compound & case & theory & remark & adsorption energy before reaction (negative if bound) [eV] \\
\hline
α-cristobalite SiO2(101) with 4.9 single silanols per nm² & reaction O-Si(OEt)3* + NH2 → O-Si(OEt)2(OCHMe)* + NH3 (hydrogen abstraction by a radical; following O-H* + Si(OEt)4 → O-Si(OEt)3* + EtOH; the grafted Si is bonded to one O of the surface), 1.63 nm² cell & HSE06-D3(BJ)//r2SCAN+rVV10 with a CCSD(T) cluster correction & not checked against measurements; no other adsorption site was searched & -0.14 \\